[r2SCAN molecular dynamics] BN, recoiling N atom, h-BN structure, bonded to 3 B, 192-atom cell, 0 K, r2SCAN+rVV10 lattice parameters, PKA direction [-0.1 -0.52 0.62 1] in four-index notation, 77° off-bond, 1.2 Å impact parameter on the B atom 3.0 Å ahead (remark: not checked against measurements): threshold displacement energy for any permanent damage = 23.7 eV, E_d (Frenkel defect, not necessarily of the primary knock-on atom) = 23.7 eV